Simulation summary

When a sheet of PbGeCTe (+1% biaxial strain in its plane) is calculated with GGA-PBE, the DOS within ~0.2 eV of E_F is 0.231 states/eV per atom, the total energy per atom referenced to zero strain is 3.199 meV per atom and the mean in-plane stress (σ_xx + σ_yy)/2 (negative in compression) is 2.150 N/m.